DFT-HSE06 predicts that Cd$_{2}$SnS$_{3}$ (space group P$\bar{3}$m1) (using the Pb$_{2}$SnS$_{3}$ cell parameters) has a calculated minimum direct energy gap of 1.369 eV. DFT-r2SCAN predicts that YNi$_{2}$In$_{4}$ (space group I4/mmm) has an enthalpy of formation of -0.10 eV per atom. AM05 gives Sc$_{2}$SeTe (space group R$\bar{3}$m) an atomic volume of 22.1 Å3/atom. DFT-HSE06 gives Zr$_{2}$VC$_{3}$ (space group Immm) a density of states N(E) averaged over approximately E$_{F}$ ± 0.2 eV of 0.268 states/eV per atom.